formula & space group & case & method & remark & result & observed \\
\hline
TiZrTaSe$_6$ & - & cadmium on the titanium site in a sheet, 1 in 4 & r²SCAN & - & work function φ 5.17 eV & - \\
triclinic Sc$_4$InGaON$_5$ & P1, triclinic & close pair & r2SCAN+rVV10 & - & E$_{int}$ of the pair (< 0 for attraction) 0.448 eV & - \\
trigonal Ba$_3$HfTi$_2$O$_9$ & P$\bar{3}$m1, trigonal & vanadium on the titanium site, 1 in 4 & HSE & doubtful: the cell's symmetry or starting geometry may have kept it from a lower structure & ΔE$_{sub}$ 2.22 eV & - \\
rhombohedral LiBa$_3$SrB$_3$N$_6$ & R$\bar{3}$m, rhombohedral & - & r²SCAN & - & m$_e$* 0.40 mₑ & - \\
orthorhombic La$_2$Rh$_4$ZnGe$_3$ & C222, orthorhombic & tin on the germanium site (4-fold site), 1 in 9 & rev-vdW-DF2 & - & mean density of states in a window of roughly ±0.4 eV centred on E$_F$ 0.614 states/eV per atom & - \\
monoclinic bismuth selenoiodide (BiSeI) & P2$_1$/m, monoclinic & isolated sheet, 2 layers & rVV10 & - & computed bandgap 1.31 eV & bulk BiSeI (Pnma): optical gap = 1.32 eV (light polarised E perpendicular to c) \\
SnGeSi & Imma & (010) surface, 6.3 Å film, hydrogen-capped & GGA-PBEsol & - & electron affinity (EA) 3.74 eV & - \\
monoclinic Ti$_4$Mo(010) surface & P2$_1$/m, monoclinic & 6.5 Å film & BEEF-vdW & doubtful: it includes the strain energy of another functional's geometry & surface energy per unit area 2.01 J/m2 & - \\
VGaO3 & Cmcm & (010) surface, 6.0 Å film & HSE & not the ground state & electron affinity (EA) 3.12 eV & - \\
CrRh & P4/mmm & (110) surface, 9.2 Å film & r2SCAN+rVV10 & - & work function φ 4.60 eV & - \\
triclinic Rh$_4$MnNiSe$_{12}$ & P$\bar{1}$, triclinic & - & HLE17 & doubtful & computed bandgap 0.00 eV & - \\
tetragonal Ca$_6$AuAg(100) surface & I4/mmm, tetragonal & 13.0 Å film & HSE & doubtful: it includes the strain energy of another functional's geometry & surface energy per unit area 0.50 J/m2 & - \\
monoclinic TiSn$_2$PtS$_8$ & P2/m, monoclinic & neutral sulfur vacancy defect (next to 2 Sn and 1 Ti), 24-atom cell, from the pure elements & r²SCAN & doubtful: it includes the strain energy of another functional's geometry & E$_f$ 1.51 eV & - \\
massicot (lead(II) oxide) & - & hafnium on the lead site, 1 in 16 & r2SCAN+rVV10 & doubtful & ΔE$_{sub}$ -2.51 eV & - \\
hexagonal vanadium monosulfide (VS) & P$\bar{6}$m2, hexagonal & (11$\bar{2}$0) slab, 7.8 Å film & GGA-PBEsol & - & surface energy per unit area 1.63 J/m2 & - \\
B2 ZnZr & - & - & GGA-PBEsol & - & mean density of states in a window of roughly ±0.4 eV centred on E$_F$ 0.502 states/eV per atom & - \\